## Ba2Ag2ZnO2S2 (space group I4/mmm)
TASK results
electron effective mass: 0.27 electron masses

## TeAsI (space group No. 156)
r²SCAN+D3(BJ) results
remark: doubtful: two programs disagree under rev-vdW-DF2
electron effective mass: 0.87 electron masses

## LuGaB2O6 (space group R-3)
TASK results
electron effective mass: 0.71 electron masses

## PdTe2Br6 (space group No. 2)
r²SCAN+D3(BJ) results
electron effective mass: 0.78 electron masses

## Rb3TaTe4 (space group No. 217), +3.6% biaxial strain parallel to (001), zero out-of-plane strain
MS1 results
electron effective mass: 0.90 electron masses

## CaAs4 (space group No. 14)
DFT (LDA) results
electron effective mass: 0.47 electron masses

## CaSn2O5 (space group No. 15)
AK13 results
electron effective mass: 0.43 electron masses

## LiH3NCl (space group No. 4)
r²SCAN+D3(BJ) results
electron effective mass: 0.52 electron masses

## ScBr2I (space group No. 12), (001) in-plane biaxial strain of +2.4%
rev-vdW-DF2 results
electron effective mass: 1.34 electron masses

## W3MoO12 (space group No. 25), (010) in-plane biaxial strain of +0.5%
DFT-PBEsol results
remark: doubtful
electron effective mass: 0.23 electron masses

## TiPdPb (space group No. 216)
DFT-r2SCAN results
electron effective mass: 0.92 electron masses

## BaVAsO6 (space group P-31c)
DFT-r2SCAN results
electron effective mass: 1.17 electron masses

## NaLaAg2Cl6 (space group No. 146), at p = 6 GPa
DFT-HSE06 results
electron effective mass: 0.45 electron masses

## Sc3InO6 (space group R3)
SCAN results
electron effective mass: 0.59 electron masses

## Mg4Zn3O7 (space group No. 160)
DFT-PBEsol results
electron effective mass: 0.32 electron masses

## Rb2PdH6 (space group No. 225), (001) in-plane biaxial strain of +1%
vdW-DF-C09 results
remark: doubtful
electron effective mass: 0.87 electron masses

## BaSr3SeTe3 (space group Amm2), -1% biaxial strain in the (010) plane
DFT-HSE06 results
remark: doubtful
electron effective mass: 0.36 electron masses

## MnGe3SSe3 (space group No. 8)
PBEsol+U results
remark: not the ground state; doubtful: the gap is so narrow that the bands may be inverted
electron effective mass: 0.16 electron masses

## LiAgAlInS4 (space group No. 82)
DFT-r2SCAN results
electron effective mass: 0.30 electron masses

## Na2TlInBr4 (space group No. 2)
DFT-PBEsol results
electron effective mass: 0.35 electron masses

## dimagnesium silicate (Mg2SiO4) (space group No. 164)
DFT-HSE06 results
electron effective mass: 0.41 electron masses

## C7H7ClN2O (space group No. 2)
DFT (LDA) results
remark: doubtful
electron effective mass: 2.53 electron masses

## Cu2MnTiS4 (space group Fmm2), on the lattice of Cu2MnZrS4
AM05 results
electron effective mass: 0.80 electron masses

## C6H8N2O2S (space group No. 14)
HISS results
remark: doubtful
electron effective mass: 1.74 electron masses

## C16H8F4I2N2O2 (space group P-1)
r²SCAN+D3(BJ) results
electron effective mass: 1.57 electron masses

## C6H10INO2 (space group No. 2), at p = 4 GPa
r²SCAN+rVV10 results
remark: doubtful
electron effective mass: 2.88 electron masses

## Sn2CdBr6 (space group No. 162)
r²SCAN+rVV10 results
electron effective mass: 0.48 electron masses

## CaAl2S4 (space group I422)
TASK results
electron effective mass: 0.55 electron masses

## Sr2PbS3 (space group No. 71)
GLLB-SC results
electron effective mass: 0.31 electron masses

## AlSiO3 (space group No. 162)
GLLB-SC results
electron effective mass: 2.30 electron masses

## rubidium bromide (RbBr) (space group No. 160), lattice parameters set to RbCl values
DFT-PBEsol results
electron effective mass: 0.34 electron masses

## C14H8S6 (space group P21/c)
PBEsol+D3(BJ) results
electron effective mass: 2.46 electron masses